DFT results

Crystal; Case; Method; Remark; ΔE_pot(t = 49.96 fs) [eV]; ΔE_pot(t = 58.13 fs) [eV]; ΔE_pot(t = 67.2 fs) [eV]; ΔE_pot(t = 76.55 fs) [eV]
HBr-dosed clean amorphous HfO2, 10.0 HBr/nm²; recoil ejection of H3O from the surface, single-trajectory MD, 6.074 eV outward-normal recoil of the intact H3O, which has no covalent bonds to the surface and its O 1.36 Å below the highest atom, 1.19 nm² cell, 0 K; r2SCAN molecular dynamics; a learned potential made the glass; 2.11; 2.62; 3.09; 3.46